Calculated properties

formula & system & theory & remark & Bader effective charge of W, positive for electron loss [e] & Bader atomic volume of W [Å^3] & μ(W) [μB] & d_NN of W [angstrom] \\
\hline
Zr-site W in amorphous Ni50Zr50 & mean over sites & r²SCAN & a learned potential made the glass & -0.33 & 20.4 & 0 & 2.47 \\